## Ni4Co2B3 (I4/mcm, tetragonal)
r2SCAN results
magnetic moment: 0.0 μB/atom

## MnCr2N (C2221, orthorhombic), spin-unpolarized
r2SCAN results
bulk modulus: 298 GPa

## BiSb3Te6 (R3m, rhombohedral)
r2SCAN+rVV10 results
density: 6.66 g/cm³
energy above competing phases: -3 meV/atom
cohesive energy: 2.76 eV/atom

## Mn3LaCa3O9 (P1, triclinic)
r2SCAN+U results
largest atomic moment: 4.01 μB
magnetisation: 0.00 T
lead of parallel spins over the best other order: -77 meV per magnetic atom

## GdIr4B5 (P-4)
r2SCAN results
density: 12.94 g/cm³
energy above competing phases: 110 meV/atom
cohesive energy: 6.79 eV/atom
states at Fermi level: 0.20 per eV per atom

## VC (P63/mmc)
r2SCAN results
formation energy: -0.5 eV/atom
measured: VC (NaCl type, Fm-3m): formation enthalpy = -0.5229 eV/atom

## ZrMg2Br6 (R3m, rhombohedral)
r2SCAN+rVV10 results
volume: 26 Å³/atom

## PtZnF6 (R-3, rhombohedral)
r2SCAN results
formation energy: -2.0 eV/atom